First-principles data

bare, unpassivated (110) NiAl, Cl atom (bonded to Ni and 2 Al of the surface) of reacted SiH3Cl (split into SiH3 (on Ni) and Cl (on Al and Ni)), surface concentration Γ = 1.08 nm⁻²
functional: PBEsol ΔSCF on r2SCAN+rVV10 geometries
remark: not checked against measurements; other products may be lower
Cl 2p3/2 core-electron binding energy shift (ΔCEBE) relative to Cl bound to Si in an isolated SiH3Cl molecule once the adsorbate-free substrate's work function is added: -2.68 eV

GaAs (F-43m) with Zn on 3.12% of the Ga sites (6.9×10²⁰ cm⁻³), periodic array of neutral dopants, at the undoped r2SCAN lattice
functional: DFT (r2SCAN)
remark: not checked against measurements
theoretical bandgap variation arising from impurity-induced lattice strain alone: 0.009 eV

ionizing electron–GeH3(NCO) collision producing GeH3 + NCO⁺ + 2e in the gas phase
functional: PBE0-D3(BJ)//ωB97X-D3(BJ)
remark: not checked against measurements
thermochemical onset at 0 K: 15.84 eV

bulk InAs (F-43m) in which 1.56% of the arsenic sites are occupied by oxygen (impurity density 2.8×10²⁰ cm⁻³), neutral dopant repeated periodically, cell clamped at the dopant-free r2SCAN+rVV10 lattice, SO coupling ignored
functional: LAK on r2SCAN geometries
remark: not checked against measurements; its carriers are neither clearly free nor bound; the conduction band edge is ill-defined
energy shift on doping of the lowest component of the split conduction band minimum: -0.442 eV
spectral weight carried by the lowest level arising from the conduction-band-edge splitting: 57 %
energy of the second-lowest split conduction-band-edge level in the doped crystal relative to the undoped edge: 0.431 eV
spectral weight carried by the second-lowest level arising from the conduction-band-edge splitting: 40 %

SiHCl3* → SiHCl2* + Cl* on the Si/Ti-terminated C54-TiSi2(131) surface (lattice parameters a < b < c)
functional: optB88-vdW//rev-vdW-DF2
remark: not checked against measurements
energy of reaction with all species adsorbed separately: -2.15 eV

bare W(110), MoO2Cl2 adsorbed on a full inhibitor layer of acetylacetone (enol) (bound by Hacac → C5H7O2* + ½ H2; 2.7 per nm²), less one molecule per cell,, 1.48 nm² cell
functional: r2SCAN+rVV10
closest O···W contact, O of the molecule to W of the surface: 2.05 Å
closest Mo···W contact, Mo of the molecule to W of the surface: 2.54 Å
vertical distance of the precursor's Mo above the undisturbed layer's highest heavy atom: -1.3 Å
sum of the Bader net atomic charges over the adsorbed molecule: -2.55 e

gas-phase abstraction Ru(PhEt)(chd) + CH3 → Ru(cyclo[C(CHCH3)CHCHCHCHCH])(chd) + CH4, PhEt: ethylbenzene, chd: 1,3-cyclohexadiene
functional: ωB97X-D3(BJ)
Hirshfeld charge of Ru in the first product: 0.33 e
new C–H bond length in the second product: 1.10 Å
MBO(C–H) for the new bond in the second product: 1.00
net charge on C in the second product from Hirshfeld population analysis: -0.17 e

substitutional Si on Ni sites at the NiAl(110)/TaN(0001) interface (WC-type TaN, Ta-terminated), one solute per 1.51 nm² of interface, lattice-matched at 13:20 surface cells with a 16.1° twist, mismatch strain of 1.5% and -0.6% taken up by TaN
functional: DFT-PBEsol
remark: the same calculation in r2SCAN missed its lab check; an idealized interface, with no sites tried inside the TaN; the conductor would break within itself first
Rice-Wang embrittlement energy per solute atom, signed negative for embrittlers and positive for cohesion enhancers, solute ending up on the NiAl fracture surface: 0.04 eV

F⁻ + GaFCl⁺ ion-pair channel of gas-phase GaF2Cl under electron impact
functional: r2SCAN-D4//ωB97X-D3(BJ)
remark: not checked against measurements
thermochemical onset at 0 K: 10.56 eV

cubic cobalt monosilicide (P213, no. 198), free-standing 1.1 nm thick (100) film, thickness 20 atomic layers, each face terminated by Co and Si and cut 0.87 Å above the subsurface Co/Si layer, ordered F adatoms on the top face only, areal density 5.2 nm⁻²
functional: DFT (r2SCAN)
remark: magnetic here, unlike the bulk, perhaps spuriously; functionals differ widely on its moments
highest atom-resolved magnetic moment: 0.85 μ_B
lowest site magnetic moment (largest moment taken as positive): -0.48 μ_B
summed site magnetic moments Σm_i per 21-atom cell: 0.59 μ_B

palladium–barium neutral-atom pair in isolation, lowest state found, repulsive part of V(R), classical collision of moving Ba with stationary Pd, lab-frame projectile energy
functional: scalar-relativistic r2SCAN
remark: not checked against measurements
nuclear stopping power per unit atomic number density at 229 eV: 585 eV Å²
nuclear stopping power per unit atomic number density at 687 eV: 1180 eV Å²
nuclear stopping power per unit atomic number density at 2290 eV: 2280 eV Å²
nuclear stopping power per unit atomic number density at 6871 eV: 3710 eV Å²

loss of CO⁺ from gaseous CoBr(CO)2⁺ to leave neutral CoBr(CO)
functional: ωB97M-V//ωB97X-D3(BJ)
remark: not checked against measurements
dissociation energy at 0 K: 6.63 eV

non-crystalline In-Ga oxide of metal composition In:Ga = 1:1, O atom (bonded to 2 In and 1 Ga at 1.84 to 2.20 Å) (the lower in coupling of 2 such), no defects, quench #2
functional: DFT (r2SCAN)
remark: such values missed their lab check; a learned potential made the glass
¹⁷O quadrupolar coupling constant C_Q: 4.81 MHz
quadrupolar asymmetry: 0.59

a-InGaZnO (In:Ga:Zn = 5:1:3), Ga atom (bonded to 4 O; 2.45 Å from the defect) at interstitial H (charge -1; as a hydroxyl; nearest metals Ga at 2.4 Å, Ga at 2.5 Å, In at 2.6 Å, Zn at 3.0 Å and In at 3.1 Å)
functional: DFT (r2SCAN)
remark: not checked against measurements; a learned potential made the glass; it may ionize in a larger cell; metals trap two of the electrons, and in HSE06 such forms are almost never as stable as charge +1; includes a lasting rearrangement of the glass; without the cell's charged background, about 0.2 eV higher per unit of positive charge; with the core hole its sign may differ
initial-state chemical shift of the Ga 1s binding energy from its mean in the defect-free film: -0.21 eV
initial-state chemical shift of the Ga 1s XPS binding energy from the same atom's defect-free value: 0.22 eV

Mo on Se's site beside a vacancy of Se in the same plane in free-standing monolayer 2H-MoSe2
functional: rev-vdW-DF2
remark: such values missed their lab check
donor level (+/0) above Ev: 0.14 eV
donor level (+/0) below Ec: 1.35 eV
ε(+1/0) vs. vacuum: -5.39 eV
acceptor level (0/-) above Ev: 1.24 eV
acceptor level (0/-) below Ec: 0.25 eV
ε(0/-1) vs. vacuum: -4.29 eV

a (001) superlattice of anatase TiO2 and ZrO2, 2 and 2 cation planes in turn, stress-free, space group P21/m
functional: r2SCAN+rVV10
remark: not checked against measurements
normalized projection of the VBM onto O atoms: 0.96
normalized projection of the CBM onto Ti atoms: 0.91
normalized projection of the CBM onto O atoms: 0.08

bare Cu(111), reaction [C6H4N3]* + HfCp(NMe2)3 → NMe2* + [C6H4N3]Hf(C5H5)(NMe2)2* (HfCp(NMe2)3 = (cyclopentadienyl)tris(dimethylamido)hafnium) at a full inhibitor layer of benzotriazole (bound by benzotriazole → C6H4N3* + ½ H2; 4.7 per nm²), less one molecule per cell,, 1.48 nm² cell, gas at 10 Pa
functional: transition-state theory on optB88-vdW//r2SCAN+rVV10
remark: not checked against measurements; a higher saddle may lie on the way; a surface atom is drawn up, over an unknown barrier; from a constrained structure, not a true saddle; with estimated vibrations
log10 of the surface reaction rate constant relative to the adsorbed state, k in s⁻¹, T = 250 °C: -8.2

a-InGaZnO (In:Ga:Zn = 2:1:1), O atom (bonded to 3 In; 3.16 Å from the defect) at an O vacancy holding one H (charge -1; as H on metal; the missing O was bonded to 3 In and 1 Zn; nearest metals Zn at 1.9 Å, In at 2.2 Å, In at 2.2 Å, In at 2.8 Å and Zn at 3.5 Å)
functional: DFT (r2SCAN)
remark: not checked against measurements; a learned potential made the glass; it may ionize in a larger cell; metals trap two of the electrons, and in HSE06 such forms are almost never as stable as charge +1; without the cell's charged background, about 0.2 eV higher per unit of positive charge; with the core hole its sign may differ
initial-state chemical shift of the O 1s binding energy from its mean in the defect-free film: -0.31 eV
initial-state chemical shift of the O 1s XPS binding energy from the same atom's defect-free value: 0.12 eV

TiN(111)/orthorhombic Hf0.5Zr0.5O2/TiN(111) stack with 5.6 additional O atoms per nm², O atom (bonded to 3 Ti at 2.03 to 2.64 Å and 2 Hf at 2.14 to 2.27 Å; 2.3 Å from the defect's centre; 1.5 Å into the orthorhombic Hf0.5Zr0.5O2 from the electrode's outer plane that the polarization points towards) at F on O's site (2.0 Å into the orthorhombic Hf0.5Zr0.5O2 from the electrode's outer plane that the polarization points towards) in a stack
functional: LAK ΔSCF on r2SCAN geometries
remark: atoms' shifts narrowly missed their lab check; one small model of the interface; the oxide has a head-to-head domain wall; the oxide's binding energies are probably too high
O 1s binding energy relative to the Fermi level, calibrated to one measured line: 531.29 eV

a-InGaZnO (In:Ga:Zn = 1:3:2), O atom (bonded to 1 In and 3 Zn; 3.01 Å from the defect) at an O vacancy holding two H (charge 0; as two H on metals; the missing O was bonded to 2 Ga and 1 Zn; nearest metals Ga at 1.7 Å, Zn at 2.0 Å, Ga at 2.0 Å, Ga at 3.1 Å and In at 3.4 Å)
functional: HSE06 on r2SCAN geometries
remark: such values missed their lab check; a learned potential made the glass
¹⁷O quadrupolar coupling constant C_Q: 2.39 MHz

the gas-phase dissociative ionization e⁻ + IrCp(CNMe) → IrCp⁺ + CNMe + 2 e⁻, CNMe: methyl isocyanide
functional: ωB97M-V//ωB97X-D3(BJ)
remark: not checked against measurements; a ground state's spin is unsure
thermochemical onset at 0 K: 9.18 eV

TaBr5* + AlCl2* → TaBr4* + AlBrCl2* on Al3Ta(110) (Al termination)
functional: RPBE//rev-vdW-DF2
remark: this method puts whole depositions too far uphill
energy of reaction with all species adsorbed separately: -1.49 eV

cubic scandium trialuminide (Pm-3m, no. 221), oxygen in an interstitial position
functional: DFT (r2SCAN)
point-defect relaxation volume from a 216-site supercell calculation: 12.0 Å^3
separation between the defect atom and its nearest Al neighbour: 1.82 Å
QTAIM charge of the O defect atom: -1.87 e

(0001)-oriented wurtzite GaN between shorted (110)-oriented tantalum electrodes, 8 cation planes thick, bcc Ta strained to fit the film, single domain
functional: r2SCAN+rVV10
remark: not checked against measurements
mean out-of-plane polar cation–anion off-centring in the bulk material: 0.64 Å